| Compound | System | Theory | Proportion of I 5p character in the vertically ionised molecular orbital [%] | Proportion of F 2p character in the vertically ionised molecular orbital [%] | Root-mean-square orbital radius r_rms of the electron removed by vertical ionization [Å] |
|---|---|---|---|---|---|
| gaseous IF3 | name: iodine trifluoride | ωB97M-V//ωB97X-D3(BJ) | 70 | 29 | 1.6 |